Simulation summary

Within optB88-vdW, hexagonal Ti3Cu4Ge2 [P-62m] is found to have a formation energy of -0.3 eV per atom.
Within optB88-vdW, monoclinic Ge2BiInTe5 [Cm] (remark: doubtful: it includes the strain energy of another functional's geometry) is found to have a formation energy of -0.1 eV per atom.